compound, method, total energy with respect to the I-4m2 structure [meV/atom]
zinc-blende Si0.5Ge0.5, PBE, -295.8